{"compound": "SrIrO3/t-BaTiO3 (P4mm)/SrIrO3 (001) junction with SrO-terminated electrodes at zero bias (short circuit)", "system": "film: 17 cation layers, termination: TiO2, electrodes: SrIrO3 (cubic perovskite) strained to the film, model: abrupt single-domain", "method": "HSE06 band edges on the r2SCAN+rVV10 line-up", "remark": "this method missed its lab check", "electron SBH at the interface on the tail side of the polarization vector [eV]": 1.48, "electron Schottky barrier height with polarization pointing toward the interface [eV]": 0.86, "Schottky barrier for holes ΦBp (P away from the contact) [eV]": 1.84, "p-type SBH (polarization into the interface) [eV]": 2.46}
{"compound": "amorphous InGaZnO4 of low density (4.75 g/cm³)", "system": "Zn atom (bonded to 5 O; to 4 O without the defect; 2.38 Å from the defect) at an O vacancy holding two H (charge +2; as one H on metal and a hydroxyl; the missing O was bonded to 2 In, 1 Ga and 1 Zn; nearest metals Zn at 2.0 Å, Ga at 2.1 Å, In at 2.6 Å, In at 2.7 Å and Ga at 3.3 Å)", "method": "HSE06 on r2SCAN geometries", "remark": "such values missed their lab check; a learned potential made the glass", "C_Q (e²qQ/h) of ⁶⁷Zn [MHz]": -21.2}
{"compound": "vacancy of B beside an adatom of H in free-standing monolayer h-BN", "method": "rev-vdW-DF2", "remark": "not checked against measurements", "formation energy of the neutral defect, referenced to H2 gas and α-B [eV]": 7.33}
{"compound": "amorphous SiO2 of low density", "system": "reaction Si-O + HF → Si-F + H-O of one molecule with one Si-O bond, at one 1.61 Å bond picked as typical, with the attacked Si bonded to 4 O, and the leaving O to 2 Si at an angle of 146° to the bond", "method": "r2SCAN+rVV10", "remark": "this method missed its lab check on reaction energies; the glass is a bond-switching model; the attacked bond doesn't fully break", "ΔrG at 25 °C and gas partial pressures of 1 bar each [eV]": 0.70, "ΔrG at 400 °C and gas partial pressures of 1 bar each [eV]": 1.26, "ΔrG at 900 °C and gas partial pressures of 1 bar each [eV]": 1.97}